Calculated properties

Calculations on tetragonal HfTaCu2Ge4 (P4mm) with r2SCAN meta-GGA yield a Ge 4s electron count per atom (filled states) of 1.3, a germanium 4s band centre (filled states only, Fermi level at zero) of -9.33 eV, a Ge 4p electron count per atom (filled states) of 2.9 and a germanium 4p band centre (filled states only, Fermi level at zero) of -3.91 eV.

With r2SCAN+rVV10, we obtain for C8H6BrNS2 (P21) a C 2p electron count per atom (filled states) of 2.7, a mean energy of the filled carbon 2p states measured from the valence band edge of -5.35 eV, a H 1s electron count per atom (filled states) of 0.6, a mean energy of the filled hydrogen 1s states measured from the valence band edge of -5.89 eV, a N 2p electron count per atom (filled states) of 3.6 and a mean energy of the filled nitrogen 2p states measured from the valence band edge of -4.03 eV.

With r2SCAN+rVV10, we obtain for triclinic BaHgSn2Cl8 (P-1) a Sn 5p electron count per atom (filled states) of 1.4, a Cl 3p electron count per atom (filled states) of 5.6 and a mean energy of the filled chlorine 3p states measured from the valence band edge of -2.13 eV.

With r2SCAN+rVV10, we obtain for orthorhombic AlGeI (Cmcm) an Al 3p electron count per atom (filled states) of 1.7, a Ge 4s electron count per atom (filled states) of 1.3, a mean energy of the filled germanium 4s states measured from the valence band edge of -8.99 eV, a Ge 4p electron count per atom (filled states) of 2.9, a mean energy of the filled germanium 4p states measured from the valence band edge of -3.02 eV and an I 5p electron count per atom (filled states) of 5.2.

With r2SCAN+rVV10, we obtain for C5H12CdCl3N (Cc) a C 2p electron count per atom (filled states) of 3.1, a mean energy of the filled carbon 2p states measured from the valence band edge of -3.41 eV, a Cl 3p electron count per atom (filled states) of 5.7 and a mean energy of the filled chlorine 3p states measured from the valence band edge of -1.04 eV.

With r2SCAN meta-GGA, we obtain for IrAsS (Pmn21) a S 3p electron count per atom (filled states) of 4.4 and a mean energy of the filled sulfur 3p states measured from the valence band edge of -4.75 eV.

With r2SCAN meta-GGA, we obtain for orthorhombic Ba3Pt3Sn (Cmcm) a Sn 5p electron count per atom (filled states) of 3.3 and a tin 5p band centre (filled states only, Fermi level at zero) of -2.55 eV.

With r2SCAN meta-GGA, we obtain for hexagonal PdAu6In (P-6m2) a Pd 4d electron count per atom (filled states) of 9.5, a palladium 4d band centre (filled states only, Fermi level at zero) of -2.06 eV, an Au 5d electron count per atom (filled states) of 9.7, a gold 5d band centre (filled states only, Fermi level at zero) of -4.46 eV, an In 5s electron count per atom (filled states) of 1.3 and an indium 5s band centre (filled states only, Fermi level at zero) of -6.29 eV.

With r2SCAN meta-GGA, we obtain for monoclinic YFeGe2 (P2_1/m) a Ge 4p electron count per atom (filled states) of 2.9 and a germanium 4p band centre (filled states only, Fermi level at zero) of -3.44 eV.

Calculations on tetragonal Mg5AuZn4 (P4/mmm) with r2SCAN meta-GGA yield an Au 5d electron count per atom (filled states) of 9.8, a gold 5d band centre (filled states only, Fermi level at zero) of -5.30 eV, a Zn 3d electron count per atom (filled states) of 10 and a zinc 3d band centre (filled states only, Fermi level at zero) of -7.70 eV.

Calculations on trigonal K3Mn2SnBr9 (P-3m1) with r2SCAN+U+rVV10 yield a Sn 5p electron count per atom (filled states) of 1.5, a Br 4p electron count per atom (filled states) of 5.6 and a mean energy of the filled bromine 4p states measured from the valence band edge of -2.45 eV.

Calculations on V2Ni9Sn (P4/mmm) with r2SCAN meta-GGA yield a Sn 5p electron count per atom (filled states) of 3.1 and a tin 5p band centre (filled states only, Fermi level at zero) of -4.80 eV.

With r2SCAN+rVV10, we obtain for triclinic C30H36N2O2 (P-1) a C 2p electron count per atom (filled states) of 2.9, a mean energy of the filled carbon 2p states measured from the valence band edge of -4.71 eV, a H 1s electron count per atom (filled states) of 0.7, a mean energy of the filled hydrogen 1s states measured from the valence band edge of -5.26 eV, an O 2p electron count per atom (filled states) of 4.7 and a mean energy of the filled oxygen 2p states measured from the valence band edge of -3.40 eV.

With r2SCAN+rVV10, we obtain for Fr2RbTaTe4 (I-42m) a Te 5p electron count per atom (filled states) of 4.8 and a mean energy of the filled tellurium 5p states measured from the valence band edge of -1.17 eV.

With r2SCAN meta-GGA, we obtain for RbPbO2 (P-1) an O 2p electron count per atom (filled states) of 5.0 and a mean energy of the filled oxygen 2p states measured from the valence band edge of -1.53 eV.

Calculations on monoclinic C10H14NO5P (P2_1) with r2SCAN+rVV10 yield a C 2p electron count per atom (filled states) of 2.8, a mean energy of the filled carbon 2p states measured from the valence band edge of -4.48 eV, a H 1s electron count per atom (filled states) of 0.6, a mean energy of the filled hydrogen 1s states measured from the valence band edge of -5.55 eV, a P 3p electron count per atom (filled states) of 1.3 and a mean energy of the filled phosphorus 3p states measured from the valence band edge of -6.41 eV.